Simulation summary

HISS predicts that PdSrF₆ (space group #166) has a computed bandgap of 5.47 eV.

r²SCAN predicts that Rh₅AlTa₂ (space group #123) (widely separated impurity pair) has a shortest Al–Al distance of 3.691 angstrom.

PET-OMAD-S (machine-learned potential) predicts that GaIrZr₄ (space group #97) (remark: without LO-TO splitting) has a highest phonon wavenumber at q = 0 (without LO–TO splitting) of 231 cm-1.

r2SCAN+SOC predicts that Ti8Al7Ge (space group Imma) (far pair) has a near-Fermi-level density of states (DOS, window half-width ≈ 0.4 eV) of 0.740 states/eV per atom.

r²SCAN gives Cd_Al (next to 8 Al and 4 W) in Al₈AgWTi₂ (space group #99) (site fraction 1/16) (remark: doubtful: two programs disagree under PBEsol) a total spin magnetic moment of the cell of 0.000 μ_B.

r²SCAN gives a Bi₂Pt(010) slab (space group #58) (10.2 Å slab) a mean nearest-neighbor separation of 2.726 angstrom, a film thickness t from the outermost nuclear positions of 8.630 angstrom and a shortest interatomic distance d_min of 2.693 angstrom.

PET-MAD-S 1.6 (machine-learned potential) gives V_Ge[0] in CdLi₂Ge (space group #225) (32 atoms per supercell, pure elements as reference) a defect formation energy of 0.82 eV.

r²SCAN gives P substituting for O in corundum-type V2O3 (space group R-3c) (1 in 24) an a-axis length of 5.012 angstrom, a lattice parameter c of 14.15 angstrom, an average distance from the impurity site to the 4 nearest atoms of 2.223 angstrom and a per-atom volume change ΔV/V0 of 2.528 %.

r2SCAN+SOC gives Zr substituting for Hf (site 2 of 3) in Hf3TaN4 (space group Pmm2) (1 in 12) a near-Fermi-level density of states (DOS, window half-width ≈ 0.4 eV) of 0.310 states/eV per atom.

r²SCAN predicts that S_Se (5-fold site) in AgYSrSe₃ (space group #63) (site fraction 1/18) has a ΔE_sub of -0.19 eV.

r²SCAN predicts that S substituting for O (next to 2 Sb) in Ba3AlSb2O9 (space group P-3m1) (1 in 18) (remark: doubtful) has a ΔE_sub of 3.90 eV.

r²SCAN gives V_Ta[0] (site 3 of 3) in TiNb₂Ta₃C₆ (space group #1) (24-atom supercell) an average outward breathing displacement of the defect's nearest neighbours of 0.057 angstrom and a largest atomic shift in the host crystal of 0.107 angstrom.

PET-OMAD-S (machine-learned potential) gives Co₄AuNa₃O₈ (space group #44) a maximum phonon frequency at Γ (simulation cell) of 629.8 cm-1.

PBEsol gives an Al₅CuPtCo(110) slab (space group #99) (8.0 Å slab) a work function φ of 4.71 eV.

PBEsol gives a ZnVSrF₆(112̄0) slab (space group #149) (10.8 Å slab) a surface energy σ of 0.60 J/m^2.

optB88-vdW predicts that an AlPd₂Sr(101̄0) slab (space group #166) (10.0 Å slab) has a work function φ of 3.51 eV.

LDA gives Bi substituting for Te in a sheet of Te2As2Se (1 in 24) (remark: doubtful) a work function φ of 5.21 eV.

TASK predicts that ordered WSe₀.₅Te₁.₅ (space group #10) has a mh* (harmonic average over directions) of 1.262 mₑ.

rev-vdW-DF2 gives V_Ta[0] in Mo₂TaCN₂ (space group #187) (24-atom supercell) a near-Fermi-level density of states (DOS, window half-width ≈ 0.4 eV) of 0.315 states/eV per atom.

HSE12 gives Sn_Cu in B2 CuPd (space group #221) (site fraction 1/16) a near-Fermi-level density of states (DOS, window half-width ≈ 0.4 eV) of 0.188 states/eV per atom.

MACE-MPA-0+D3(BJ) (machine-learned potential) predicts that V_Se[0] (site 2 of 2) in ZrSe₂Br₂ (space group #12) (30 atoms per supercell, pure elements as reference) has a defect formation energy of 0.67 eV.

MGGAC predicts that a film with its surfaces parallel to the (001) planes of NiSi (approx. thickness 8 Å, Ti instead of the outermost Ni) has a work function φ of 4.55 eV.

r²SCAN gives IrCs₃H₆ (space group #225) an E_f of -0.44 eV atom⁻¹.

HISS predicts that the (101) surface of MnFe2Ni3 (space group P4/nmm) (9.9 Å film) has a near-Fermi-level density of states (DOS, window half-width ≈ 0.2 eV) of 0.194 states/eV per atom, a spin polarization around the Fermi energy of 24.94 % and a maximum atom-resolved spin moment of 4.265 μ_B.